{"formula": "scandium hafnium nitride (ScHf₂N₃)", "sg": "No. 186", "xc": "r2SCAN meta-GGA", "shear modulus μ [GPa]": 185, "E-modulus [GPa]": 446}
{"formula": "niobium molybdenum carbide (Nb₈MoC₉)", "sg": "No. 139", "xc": "r2SCAN meta-GGA", "shear modulus μ [GPa]": 210, "E-modulus [GPa]": 514}
{"formula": "YCF", "sg": "No. 12", "xc": "r2SCAN meta-GGA", "shear modulus μ [GPa]": 37, "E-modulus [GPa]": 96}
{"formula": "TlCu3S2", "sg": "C2/m", "xc": "r2SCAN meta-GGA", "shear modulus μ [GPa]": 17, "E-modulus [GPa]": 47}
{"formula": "K5(O2)Br3", "sg": "P4/mbm", "xc": "r2SCAN+rVV10", "shear modulus μ [GPa]": 10, "E-modulus [GPa]": 25}
{"formula": "intermetallic Ta₄Pd₅Sn₅", "sg": "No. 82", "xc": "r2SCAN meta-GGA", "shear modulus μ [GPa]": 52, "E-modulus [GPa]": 139}
{"formula": "Ba₇Cd₂Zn₄Hf₄O₂₁", "sg": "No. 12", "xc": "r2SCAN meta-GGA", "shear modulus μ [GPa]": 64, "E-modulus [GPa]": 165}
{"formula": "copper indium chromium oxide (Cu₃In₂CrO₆)", "sg": "No. 193", "xc": "r2SCAN+U", "shear modulus μ [GPa]": 44, "E-modulus [GPa]": 121}
{"formula": "V2WO8", "sg": "Pmmn", "xc": "r2SCAN+U", "shear modulus μ [GPa]": 53, "E-modulus [GPa]": 135}
{"formula": "MnTa2O6", "sg": "P42/mnm", "xc": "r2SCAN+U", "shear modulus μ [GPa]": 89, "E-modulus [GPa]": 231}
{"formula": "barium aluminum tin telluride (Ba₃Al₈SnTe₁₆)", "sg": "No. 5", "xc": "r2SCAN meta-GGA", "shear modulus μ [GPa]": 14, "E-modulus [GPa]": 33}
{"formula": "Rb2TiO3", "sg": "Cmce", "xc": "r2SCAN+U", "shear modulus μ [GPa]": 17, "E-modulus [GPa]": 43}
{"formula": "Cs6MgTl6Sn6", "sg": "R-3", "xc": "r2SCAN meta-GGA", "shear modulus μ [GPa]": 7, "E-modulus [GPa]": 18}
{"formula": "SbAsSe3", "sg": "C2", "xc": "r2SCAN+rVV10", "shear modulus μ [GPa]": 13, "E-modulus [GPa]": 32}
{"formula": "intermetallic LiFe₂Ru₆Al₃", "sg": "No. 71", "xc": "r2SCAN meta-GGA", "shear modulus μ [GPa]": 102, "E-modulus [GPa]": 263}
{"formula": "aluminum titanium nitride (AlTi₃N₄)", "sg": "No. 221", "xc": "r2SCAN meta-GGA", "shear modulus μ [GPa]": 200, "E-modulus [GPa]": 487}
{"formula": "Ca₃Al₂Si₃S₁₂", "sg": "No. 230", "xc": "r2SCAN meta-GGA", "shear modulus μ [GPa]": 38, "E-modulus [GPa]": 97}
{"formula": "chromium oxide (Cr₅O₁₂)", "sg": "No. 148", "xc": "r2SCAN+U", "shear modulus μ [GPa]": 28, "E-modulus [GPa]": 63}
{"formula": "Tl2PbVO4", "sg": "Pnma", "xc": "r2SCAN+U", "shear modulus μ [GPa]": 14, "E-modulus [GPa]": 31}
{"formula": "magnesium zinc arsenide (MgZn₂As₂)", "sg": "No. 142", "xc": "r2SCAN+rVV10", "shear modulus μ [GPa]": 30, "E-modulus [GPa]": 78}
{"formula": "wurtzite CdS", "sg": "P63mc", "xc": "r2SCAN+rVV10", "shear modulus μ [GPa]": 16, "E-modulus [GPa]": 44, "experiment": "shear modulus 15 GPa, Young's modulus 45 GPa"}
{"formula": "CaDy3CrMn3B16", "sg": "Pm", "xc": "r2SCAN meta-GGA", "shear modulus μ [GPa]": 193, "E-modulus [GPa]": 429}
{"formula": "iron fluoride (FeF₄)", "sg": "No. 43", "xc": "r2SCAN+U", "shear modulus μ [GPa]": 19, "E-modulus [GPa]": 48}
{"formula": "BiSbTe", "sg": "P3m1", "xc": "r2SCAN+rVV10", "shear modulus μ [GPa]": 20, "E-modulus [GPa]": 52}
{"formula": "orthorhombic SiS₂", "xc": "r2SCAN+rVV10", "shear modulus μ [GPa]": 8, "E-modulus [GPa]": 21}
{"formula": "Zn3Si2O7", "sg": "P21", "xc": "r2SCAN meta-GGA", "shear modulus μ [GPa]": 33, "E-modulus [GPa]": 86}
{"formula": "copper mercury zinc bromide (Cu₂HgZnBr₆)", "sg": "No. 5", "xc": "r2SCAN+rVV10", "shear modulus μ [GPa]": 9, "E-modulus [GPa]": 24.1}
{"formula": "intermetallic Y₅Ga₂Pb₁₃", "sg": "No. 123", "xc": "r2SCAN meta-GGA", "shear modulus μ [GPa]": 16, "E-modulus [GPa]": 44}
{"formula": "tantalum boride (TaB)", "sg": "No. 62", "xc": "r2SCAN meta-GGA", "shear modulus μ [GPa]": 227, "E-modulus [GPa]": 544}
{"formula": "NaAl3O6H2", "sg": "R-3m", "xc": "r2SCAN meta-GGA", "shear modulus μ [GPa]": 88, "E-modulus [GPa]": 227}
{"formula": "Li₄Lu₂HfPt₉Be₃₈", "sg": "No. 156", "xc": "r2SCAN meta-GGA", "shear modulus μ [GPa]": 116, "E-modulus [GPa]": 274}
{"formula": "intermetallic KCu₃Au₂", "sg": "No. 191", "xc": "r2SCAN meta-GGA", "shear modulus μ [GPa]": 36, "E-modulus [GPa]": 94}